DFT results

## cubic Cu4AgTi (F-43m)
r2SCAN results
lowest optical phonon at the zone centre (negative if imaginary): 96.96 cm⁻¹

## hexagonal W2N (P63/mmc)
HSE06 results
lowest optical phonon at the zone centre (negative if imaginary): 50.04 cm⁻¹

## Sr2TaNbF14 (Pm)
PBEsol results
lowest optical phonon at the zone centre (negative if imaginary): 52.00 cm⁻¹
mean electronic relative permittivity: 2.559
long-wavelength refractive index (mean over directions): 1.600

## trigonal ordered MoS0.25Te1.75 (P3m1), ε_[0001] = -2%, uniaxial
rVV10 results
lowest optical phonon at the zone centre (negative if imaginary): 17.21 cm⁻¹

## PtNi5 (P4/mmm)
PBEsol results
lowest optical phonon at the zone centre (negative if imaginary): 90.34 cm⁻¹

## trigonal ReNb2ZrS8 (P3m1), -0.8% isotropic strain within the (0001) plane
rVV10 results
lowest optical phonon at the zone centre (negative if imaginary): 14.41 cm⁻¹

## orthorhombic Hg3Se2Te (Imm2)
r2SCAN results
lowest optical phonon at the zone centre (negative if imaginary): 17.39 cm⁻¹

## tetragonal InAgSiSe4 (I-4)
r2SCAN results
lowest optical phonon at the zone centre (negative if imaginary): 45.38 cm⁻¹
mean electronic relative permittivity: 6.915
long-wavelength refractive index (mean over directions): 2.630